{"formula": "F3 K1 Li2(100)", "sg": "I4/mmm, tetragonal", "case": "slab thickness = 3.8 Å", "xc": "vdW-DF2", "remark": "doubtful: it includes the strain energy of another functional's geometry", "surface energy [J/m2]": 0.47}
{"formula": "Cu1 Ni4 Pt5(110)", "sg": "P4/mmm, tetragonal", "case": "slab thickness = 3.8 Å", "xc": "r2SCAN", "surface energy [J/m2]": 2.23}
{"formula": "ordered Cd0.6Hg0.4Se0.2Te0.8(11-20)", "sg": "R3m, rhombohedral", "case": "slab thickness = 6.8 Å", "xc": "PBEsol+D3(BJ)", "remark": "doubtful: it includes the strain energy of another functional's geometry", "surface energy [J/m2]": 0.49}
{"formula": "Be2 Mg1 Te3(010)", "sg": "Cc, monoclinic", "case": "slab thickness = 18.9 Å", "xc": "HSE06", "surface energy [J/m2]": 0.38}
{"formula": "Al2 As1 B2 P3(11-20)", "sg": "P3m1, trigonal", "case": "slab thickness = 8.8 Å", "xc": "PBEsol+D3", "remark": "doubtful: it includes the strain energy of another functional's geometry", "surface energy [J/m2]": 0.60}
{"formula": "Cu2 Ga1 La2(100)", "sg": "Immm, orthorhombic", "case": "slab thickness = 6.4 Å", "xc": "r2SCAN+SOC", "remark": "doubtful: it includes the strain energy of another functional's geometry", "surface energy [J/m2]": 1.01}
{"formula": "HfIrGe", "sg": "Pnma", "case": "(100) surface, 12.9 Å film", "xc": "HSEsol", "remark": "doubtful: it includes the strain energy of another functional's geometry", "surface energy [J/m2]": 2.24}
{"formula": "Hf5VRu4", "sg": "P4/mmm", "case": "(110) surface, 4.5 Å film", "xc": "HISS", "remark": "not the ground state; doubtful: it includes the strain energy of another functional's geometry", "surface energy [J/m2]": 2.47}
{"formula": "As1 La1 Ru2 Si1(100)", "sg": "I4mm, tetragonal", "case": "slab thickness = 6.3 Å", "xc": "r2SCAN", "surface energy [J/m2]": 1.90}
{"formula": "Ba1 Ga3 Ni1(100)", "sg": "I4mm, tetragonal", "case": "slab thickness = 11.0 Å", "xc": "r2SCAN+rVV10", "remark": "doubtful: it includes the strain energy of another functional's geometry", "surface energy [J/m2]": 1.01}
{"formula": "VRuO3", "sg": "P-1", "case": "(010) surface, 8.5 Å film", "xc": "SevenNet-0 (machine-learned potential)", "surface energy [J/m2]": 1.65}
{"formula": "Zr6Ga2Al", "sg": "P-62m", "case": "(10-10) surface, 6.5 Å film", "xc": "PET-OMAD-S (machine-learned potential)", "surface energy [J/m2]": 1.76}